Computed values

* bare InP(110) surface, surface In atom (bonded to 3 P, and to C of the adsorbate; level with the adsorbate-free surface's top heavy atom) beside the adsorbed product of the step ZnEt2 → ZnEt* + Et*, coverage 0.68 × 10¹⁴ cm⁻²: PBEsol ΔSCF on r2SCAN+rVV10 geometries (remark: its lab check passed, but had no case like this; the product may have lower forms) core-level In 3d5/2 binding-energy shift (relative to the substrate's own line) -0.29 eV